First-principles data

Q: What does r2SCAN on HSE06 geometries give for substitutional Cu on the Zr site (CuZr) in monoclinic zirconium oxide (P2₁/c, monoclinic) (charge -2, spin 1/2, about C1 symmetry, nucleus: Zr with 7 O at 1.99 to 2.29 Å, 3.75 Å from the atom with the most spin) (remark: hardly checked against measurements for such a metal; the isotropic part is numerically unsure by about 3 MHz; the isotropic part lacks core polarization; in a test radical the isotropic part was over 25% off the all-electron value)?
A: The ⁹¹Zr Fermi contact term A_iso is -5.08 MHz.